Calculated properties

MACE-MPA-0+D3(BJ) (machine-learned potential) predicts that YSc2InN4 (space group R3m) has a C44 of 116.4 GPa, a polycrystalline Poisson's ratio ν (Hill average) of 0.226, a v_L (polycrystal) of 7.703 km s⁻¹, a v_t (polycrystal) of 4.584 km s⁻¹ and a Debye temperature from elastic constants of 653.5 K.